Computed values

With vdW-DF3-opt1, we obtain for a neutral yttrium-on-scandium antisite (YSc) (site 3 of 3) in YSc5N6 [P4/mmm] (vs. pure elements, 48 atoms/cell) (remark: doubtful: it includes the strain energy of another functional's geometry) a ΔEf of 0.68 eV.

With PET-OMat-S (machine-learned potential), we obtain for a neutral Ti vacancy (8-fold site) in Ti2Ge [P4/nmm] (24-atom cell, Ti-rich) a ΔEf of 1.33 eV.

With hybrid DFT (HSE06), we obtain for a neutral Sb interstitial in LaPtSbO6 [P312] (54-atom cell, from the pure elements) (remark: doubtful: it includes the strain energy of another functional's geometry) a ΔEf of 2.91 eV.

With hybrid DFT (HSE06), we obtain for a neutral aluminum-on-germanium antisite (AlGe) in Sr2Au4Al3Ge [P-4m2] (vs. pure elements, 40 atoms/cell) (remark: doubtful: it includes the strain energy of another functional's geometry) a ΔEf of -0.62 eV.

With PET-MAD-S 1.6 (machine-learned potential), we obtain for a neutral Si vacancy (5-fold site) in La2Pt4SnSi3 [P-4m2] (30-atom cell, from the pure elements) a ΔEf of 2.46 eV.

With PET-MAD-S 1.6 (machine-learned potential), we obtain for a neutral missing aluminum atom (VAl) in RhPtAl2 [Cmmm] (vs. pure elements, 32 atoms/cell) a ΔEf of 1.81 eV.

With rev-vdW-DF2, we obtain for a neutral niobium-on-tin antisite (NbSn) (site 2 of 2) in NbMoSn2S8 [Pmm2] (vs. pure elements, 24 atoms/cell) (remark: doubtful: it includes the strain energy of another functional's geometry) a ΔEf of -2.99 eV.

Calculations on a neutral nickel-on-lanthanum antisite (NiLa) in La2Ni3AuAs4 [P-4m2] (vs. pure elements, 30 atoms/cell) with DFT (PBEsol) yield a ΔEf of 4.94 eV.

With DFT (PBEsol), we obtain for the neutral hydrogen interstitial (H(i)) in LaGa6Al [P4/mmm] (vs. pure elements, 32 atoms/cell) a ΔEf of 0.65 eV.

With DFT (PBEsol), we obtain for a neutral zinc-on-lanthanum antisite (ZnLa) in CaLa2Zn3 [P4/mmm] (vs. pure elements, 24 atoms/cell) a ΔEf of 0.78 eV.

With DFT (PBEsol), we obtain for a neutral missing palladium atom (VPd) (next to 12 Pd) in RhPd7 [Fm-3m] (Rh-rich limit, 32-atom supercell) a ΔEf of 1.35 eV.

With DFT (r2SCAN), we obtain for a neutral Ge vacancy in Ba2Au6Ge3 [P31m] (33-atom cell, from the pure elements) a ΔEf of 0.40 eV.

With DFT (r2SCAN), we obtain for a neutral missing sulfur atom (VS) (site 1 of 4) in KCr5S8 [C2/m] (vs. pure elements, 28 atoms/cell) (remark: not the ground state) a ΔEf of 3.25 eV.

Calculations on a neutral cobalt-on-aluminum antisite (CoAl) (next to 6 Al, 4 Cu and 1 Rh) in RhCoCu2Al6 [P3m1] (vs. pure elements, 30 atoms/cell) with DFT (r2SCAN) yield a ΔEf of 1.46 eV.

Calculations on a neutral Cl vacancy (1-fold site) in ICl [Cm] (32-atom cell, I-rich) with r²SCAN+D3(BJ) yield a ΔEf of 0.31 eV.

Calculations on a neutral missing manganese atom (VMn) in ZrMnRh2 [P4/mmm] (vs. pure elements, 32 atoms/cell) with MACE-MPA-0 (machine-learned potential) (remark: not the ground state) yield a ΔEf of 1.73 eV.